Calculated properties

* amorphous SiO2 with 4.1 OH per nm², dicarbonyl(cyclopentadienyl)cobalt adsorbed, 1.45 nm² cell, gas at 10 Pa: transition-state theory on optB88-vdW//r2SCAN+rVV10 (remark: not checked against measurements; one patch of a glass that a learned potential made; the slab has a lower form) log10 θ_mol,eq (fractional, non-reactive) at 250 °C -3.6
* amorphous In-Zn oxide (In:Zn = 1:5), Zn atom (bonded to 4 O; to 5 O without the defect; 2.03 Å from the defect) at an O vacancy holding one H (charge +1; as H on metal; the missing O was bonded to 4 Zn; nearest metals Zn at 2.0 Å, Zn at 2.1 Å, Zn at 2.2 Å, Zn at 2.6 Å and Zn at 3.6 Å): r²SCAN (remark: not checked against measurements; a learned potential made the glass; includes a lasting rearrangement of the glass; without the cell's charged background, about 0.2 eV higher per unit of positive charge; with the core hole its sign may differ) Zn 1s BE shift (initial state only) vs. mean Zn BE of the defect-free film 0.39 eV, Zn 1s binding energy shift in the initial-state approximation, relative to the same atom without the defect 0.23 eV
* Si(110):H (1 H per top Si), etch step (*Si)(*SiH)2SiH + HF(g) + H2O(g) → (*Si)(*SiH)2SiF + H2(g) + H2O(g) (HF replacing H, with H2O as the proton's relay), simulation box with 1.25 nm² in-plane area: r2SCAN+rVV10 (remark: not checked against measurements) total adsorption energy of the two co-adsorbed reactants (negative for exothermic adsorption) -0.71 eV, reaction energy from separated reactants to separated products -1.01 eV, relative energy of the adsorbed product state (separated reactants = 0) -1.29 eV, energy cost of releasing both volatile products from the surface into the gas phase 0.28 eV
* initially bare cubic TaN(100), after replacing 7.8 N per nm² by O, periodic surface cell, 0.77 nm² in area: r2SCAN+rVV10 (remark: a rebuilt layer, which a real surface needn't reach; the starting surface has a lower form) work function (WF) 5.30 eV, work function change upon surface modification 2.18 eV
* gas-phase dissociation AlCl(OSiMe3) → AlCl + OSiMe3: ωB97M-V//ωB97X-D3(BJ) (remark: not checked against measurements) dissociation energy at 0 K 3.47 eV
* Si–N scission reaction between F⁻ and a water-solvated silicon nitride cluster (SiF3-NHSiH3), 1 further explicit water, etchant at 1 mol/L, associative path: DLPNO-CCSD(T)/CBS//B3LYP-D4 plus ωB97M-V/SMD solvation (remark: this method missed its lab check; with so few waters the separated reactants lie too high, so the etchant seems too reactive) Gibbs free energy of the reactant complex relative to the separated reactants at 25 °C 1.8 kJ/mol, Gibbs free energy of the first transition state (Si-F bond formation) relative to the separated reactants at 25 °C 7.9 kJ/mol, free energy of intermediate 1 (adduct) at 25 °C with respect to the separated reactants -76.7 kJ/mol, relative Gibbs energy of TS2 (Si-O formation and H transfer, 25 °C, separated reactants = 0) 2.3 kJ/mol, free energy of intermediate 2 (an adduct) with respect to the isolated reactants at 25 °C -81.1 kJ/mol, ΔG‡ for Si-N bond cleavage via TS3 measured from the separated reactants at 25 °C -67.8 kJ/mol
* surface reaction RuCl4(ads) + AlH2(ads) → AlH2Cl(ads) + RuCl3(ads) on Ru(0001): rev-vdW-DF2 (remark: further bonds break past the saddle) r(Ru···Cl) of the scissile bond in the transition structure 2.44 Å, chlorine-aluminum distance in the activated complex (bond being formed) 2.53 Å, TS imaginary mode frequency with a frozen slab (absolute value) 68 cm^-1, net Bader charge of the adsorbate at the transition state -0.57 e, change in forward activation energy on including zero-point energy -0.02 eV
* oxygen interstitial (O_i) in low-density amorphous InGaZnO4, density 5.53 g/cc, at a site where it rests at charge 0 as a peroxide ion, with O bonded to Zn at 2.05 Å, Zn at 2.05 Å, Zn at 2.35 Å, and O bonded to Zn at 2.14 Å, In at 2.20 Å, In at 2.26 Å, Fermi level at the conduction band minimum, against ½O2: r²SCAN (remark: a learned potential made the glass; not checked against measurements, and a related check on crystals missed; a single hole may be bound too weakly; one site in one model) E_f (q = -1) 0.10 eV
* NiSi2 (Fm-3m, No. 225), suspended (110)-oriented film, 1.71 nm in thickness,, 9 ML thick: RPBE on rescaled r2SCAN geometries (remark: this method missed its lab check on elements' work functions) WF 4.50 eV
* gas-phase reaction B(NEt2)3 + H2O → B(NEt2)2(OH) + HNEt2: ωB97M(2)//PBE0-D3(BJ) (remark: not checked against measurements) reaction enthalpy at 298 K -30.1 kJ/mol
* the reaction N2H4* → NH2NH* + H* on Rh(111) precovered with 1.9 acac per nm², 1.57 nm² cell, acac: acetylacetonate: r2SCAN+rVV10//rev-vdW-DF2 (remark: the same calculation in rev-vdW-DF2 missed its lab check on clean surfaces' barriers; the barrier may be too high, as the path starts above the reactants' lowest state; any barrier to entering the layer is left out; the slab's lower magnetic state isn't used) transition-state level on the energy profile, with the gas-phase reactant as zero -0.90 eV
* the aqueous half-reaction [VOF2(OH)(H2O)2] + H⁺ + e⁻ ⇌ [VOF2(H2O)3]: PBE0-D3(BJ)/SMD//B3LYP-D4 with 12 explicit outer waters (remark: the method's mean absolute error on like measurements is 0.19 V; a species may have a lower form) E° vs SHE 1.25 V
* zinc-blende BN, Y_B, neutral charge state, defect density 1×10²⁰ cm⁻³: HSE06 (partly with r2SCAN force constants) + T-matrix and Boltzmann transport (remark: the same calculation in r2SCAN missed its lab check; from a small supercell, whose images affect the defect strongly) defect contribution to the mean phonon scattering rate at 3 THz 8.9 ns⁻¹, defect contribution to the mean phonon scattering rate at 4 THz 370 ns⁻¹, defect contribution to the mean phonon scattering rate at 6 THz 100 ns⁻¹, defect contribution to the mean phonon scattering rate at 8 THz 67 ns⁻¹, defect contribution to the mean phonon scattering rate at 12 THz 110 ns⁻¹, defect contribution to the mean phonon scattering rate at 16 THz 130 ns⁻¹
* dissociation AlH2(Me-amd)* → AlH2* + Me-amd* on the Al/Rh-terminated RhAl(110) surface, Me-amd: N,N'-dimethylacetamidinate: RPBE//rev-vdW-DF2 (remark: this method puts whole depositions too far uphill) surface reaction energy ΔE, each adsorbate in its own cell 1.53 eV
* am-Ga2O3, Ga atom (neighbours O at 1.89, 1.94, 1.95 and 2.05 Å; H at 1.62 Å; nearest metal Ga at 2.73 Å; 1.62 Å from the defect) at interstitial H (charge -1; as H on metal; nearest metals Ga at 1.6 Å, Ga at 2.0 Å, Ga at 2.7 Å, Ga at 2.8 Å and Ga at 3.2 Å): HSE06 on r2SCAN geometries (remark: such values missed their lab check; a learned potential made the glass; usually not the lowest form at this charge) ⁷¹Ga C_Q -24.4 MHz, asymmetry η_Q of the quadrupole coupling tensor 0.15
* wurtzite GaN with La on 8.33% of the cation sites, stress-free, one quasi-random Ga44La4N48 cell: HSE06 (remark: not checked against measurements) piezoelectrically stiffened longitudinal sound velocity along the c axis 7.46 km/s
* gas-phase reaction Ni(acac)2 → Ni(acac) + acac, acac: acetylacetonate: ωB97M-V//PBE0-D3(BJ) (remark: not checked against measurements; spin-contaminated; a ground state's spin is unsure) reaction enthalpy at 298 K 362.6 kJ/mol
* HBr on hydroxylated monoclinic HfO2(001) with 7.6 bridging OH per nm², associative (non-dissociative) adsorption at 0.95 nm⁻²: HSE06-D3//r2SCAN+rVV10 (remark: not checked against measurements; at best metastable, as a reacted form is lower in r2SCAN+rVV10) adsorption energy, negative when adsorption is favourable -0.44 eV
* Si2N2O (Cmc2_1, No. 36), Vac_Si, total magnetization (μB): 0 for q = 0, 1 for q = -1, metastable minimum for q = -1: HSE06 (remark: one charge is never the lowest (negative U); such values missed their lab check) free-to-bound emission linewidth at 0 K (electron capture in charge state 0) 0.71 eV, photoluminescence linewidth at 0 K for recombination of a valence-band hole with the defect in charge state -1 0.69 eV
* (30-32)[1-210] symmetric tilt grain boundary in AlB2-type TiB2: r²SCAN (remark: not checked against measurements) interfacial energy of the grain boundary 2.737 J/m2, V_xs/A 0.01 Å
* vacant O site near the boundary between non-crystalline SiO2 and non-crystalline InGaZnO4, 3.3 Å into the amorphous InGaZnO4 from interface 1, total charge +1, reaction: H in the O vacancy → the vacancy + H on a nearby anion: r2SCAN + transition-state theory with a kT/h prefactor (remark: one path at one site in one model; not checked against measurements) base-10 logarithm of the reverse rate constant (s⁻¹) including zero-point energy at 125 °C -1.8, base-10 logarithm of the reverse rate constant (s⁻¹) including zero-point energy at 400 °C 4.4
* the reaction CH2CCCH2CHC* → CH2CCCHCHC* + H* on Ir(211): harmonic transition-state theory on r2SCAN+rVV10//rev-vdW-DF2 (remark: the same calculation in rev-vdW-DF2 missed its lab check on barriers) log10 of the rate constant of the forward reaction in s⁻¹ at 200 °C 3.0, log10 of the rate constant of the forward reaction in s⁻¹ at 300 °C 4.9, log10 of the rate constant of the forward reaction in s⁻¹ at 400 °C 6.2, log10(k_rev/s⁻¹) at 300 °C, per site at unit coverages -0.1
* the gas-phase ion-pair formation e⁻ + TaO(OH)2 → Ta(OH)2⁺ + O⁻ + e⁻: B2GP-PLYP-D3(BJ)//ωB97X-D3(BJ) (remark: not checked against measurements; a ground state's spin is unsure) thermodynamic energy threshold E_thr at 0 K 13.53 eV
* GaN (P63mc) with O on 6.25% of the N sites (2.7×10²¹ cm⁻³), periodic array of neutral dopants, at the undoped r2SCAN lattice, no spin-orbit coupling: LAK on r2SCAN geometries (remark: not checked against measurements) VBM energy of the doped crystal relative to the pristine VBM, after alignment at the host cores -0.095 eV, Bloch character retained by the valence band edge 90 %, O contribution to the valence band maximum 0.7 %, change in CBM energy due to doping, with the host atom cores as reference -0.443 eV, conduction-band-edge spectral weight after doping 90 %, fraction of the conduction band edge state on oxygen 5.7 %